First-principles data

Co₈WNb₂Ta (space group P3m1, trigonal), hafnium-on-niobium substitution (next to 12 Co, 1 Nb and 3 W), 1 out of 6; DFT (PBEsol); substitution energy: -0.38 eV
CoPt3 (space group Pm-3m), Pd substituting for Co, 1 in 8; r²SCAN+rVV10; substitution energy: 0.31 eV
Bi₂Ba₅O₂ (space group P4/mmm, tetragonal), selenium-on-bismuth substitution (12-fold site), 1 out of 8; rev-vdW-DF2 (remark: doubtful: it includes the strain energy of another functional's geometry); substitution energy: -0.69 eV
B₂PAs (space group Cm, monoclinic), sulfur-on-phosphorus substitution, biaxial ε_∥ = +1.2% in (101̄0) ({211} in cubic indices), 1/9 substitution; WC (remark: doubtful: it includes the strain energy of another functional's geometry); substitution energy: 1.69 eV
Al₂Ag₄Mg (space group R3̄m, rhombohedral), tin-on-magnesium substitution, 1 out of 4; DFT (PBEsol); substitution energy: 1.24 eV
CaAl2Se4 (space group Cccm), In substituting for Al, 1 in 12; HSE06 hybrid DFT; substitution energy: 1.17 eV
CrMo₂WN₄ (space group P6̄m2, hexagonal), phosphorus-on-nitrogen substitution (next to 3 Mo and 3 W), 1 out of 16; r2SCAN meta-GGA; substitution energy: 2.53 eV
La2Ni4AgGe3 (space group C222), As substituting for Ge (4-fold site), 1 in 9; r²SCAN+SOC (remark: doubtful: it includes the strain energy of another functional's geometry); substitution energy: -0.72 eV
Zn₂SiO₅ (space group Imm2, orthorhombic), boron-on-silicon substitution, 1 out of 4; DFT (PBEsol) (remark: doubtful); substitution energy: 2.93 eV
AgTi₂ (space group I4/mmm, tetragonal), gallium-on-titanium substitution, 1 out of 18; r²SCAN+SOC (remark: doubtful: it includes the strain energy of another functional's geometry); substitution energy: -0.54 eV
InRu₂Ta (space group P4/mmm, tetragonal), zinc-on-indium substitution, 1 out of 8; PET-OMAD-S (machine-learned potential); substitution energy: -0.18 eV
ZnFr₂Te₂ (space group C2/c, monoclinic), bismuth-on-tellurium substitution, 1 out of 12; HSE06 hybrid DFT; substitution energy: 2.23 eV
TiAg₃NaTe₄ (space group P4̄3m, cubic), magnesium-on-silver substitution, 1 out of 12; r²SCAN+rVV10; substitution energy: -0.91 eV
Au₃Sb₂ (space group R3̄m, rhombohedral), arsenic-on-antimony substitution, 1 out of 14; r²SCAN+SOC (remark: doubtful: it includes the strain energy of another functional's geometry); substitution energy: 0.39 eV
S (space group P3₂, trigonal), beryllium substitutional (site 1 of 2), 1 out of 27; HSE06+D3(BJ); substitution energy: 0.08 eV
Yb₃Si₅ (space group P31m, trigonal), germanium-on-silicon substitution (3-fold site), 1 out of 15; r²SCAN+SOC (remark: doubtful: it includes the strain energy of another functional's geometry); substitution energy: 0.11 eV
Cu2HgSiS4 (space group Pmn21), Ru substituting for Si, 1 in 4; r2SCAN meta-GGA; substitution energy: 1.88 eV
AgCu2Al4 (space group R-3m), Zn substituting for Al (next to 12 Al), 1 in 16; PET-OMat-S (machine-learned potential); substitution energy: 0.07 eV
MoCuAl4 (space group I4/mmm), Cd substituting for Al, 1 in 16; MACE-MPA-0 (machine-learned potential); substitution energy: 0.89 eV
CuCeCsS₃ (space group Cmcm, orthorhombic), praseodymium-on-cerium substitution, 1 out of 6; SevenNet-0+D3(BJ) (machine-learned potential); substitution energy: 0.35 eV
Ag3SnSe4 (space group I-42m), Cu substituting for Ag (site 2 of 2), 1 in 12; HSE06 hybrid DFT; substitution energy: -0.29 eV
ordered Ge₀.₁₂₅Si₀.₈₇₅ (space group P1, triclinic), antimony-on-silicon substitution (site 6 of 14), 1 out of 28; vdW-DF3-opt1 (remark: doubtful: it includes the strain energy of another functional's geometry); substitution energy: 0.94 eV
Al₂BP₂As (space group P3m1, trigonal), tin-on-aluminum substitution (site 4 of 4), 1 out of 16; DFT-LDA (remark: doubtful: it includes the strain energy of another functional's geometry); substitution energy: 1.82 eV
TiCr2 (space group Fd-3m), Si substituting for Ti, 1 in 8; PET-OMat-S (machine-learned potential); substitution energy: 0.10 eV
OsHfP (space group P31m, trigonal), selenium-on-phosphorus substitution (next to 6 Hf and 3 Os), 1 out of 9; SCAN (remark: doubtful: it includes the strain energy of another functional's geometry); substitution energy: 2.05 eV
Bi₃Sb₃S₄Te₅ (space group P1, triclinic), magnesium-on-bismuth substitution (next to 3 S and 3 Te), 1 out of 6; PET-OMat-S+D3(BJ) (machine-learned potential); substitution energy: -1.51 eV
Al₄Cu₂Ti (space group R3m, rhombohedral), molybdenum-on-titanium substitution, 1 out of 4; DFT (PBEsol); substitution energy: 0.12 eV
TiAu4 (space group C2/m), Sn substituting for Au, 1 in 24; HSE06 hybrid DFT; substitution energy: 1.24 eV
Sn₂CoY₆ (space group P31m, trigonal), aluminum-on-tin substitution, 1 out of 6; SevenNet-l3i5 (machine-learned potential); substitution energy: 0.94 eV
VAg₂AsO₆ (space group P1̄, triclinic), niobium-on-vanadium substitution, 1 out of 4; r²SCAN+D3(BJ) (remark: doubtful: it includes the strain energy of another functional's geometry); substitution energy: -1.04 eV
orthorhombic ZnSiN₂ (space group Pna2₁, orthorhombic), silver-on-zinc substitution, 1 out of 8; DFT (PBEsol); substitution energy: 3.53 eV
RuFeTe4 (space group P2/m), S substituting for Te (3-fold site), 1 in 16; DFT (PBEsol); substitution energy: 0.21 eV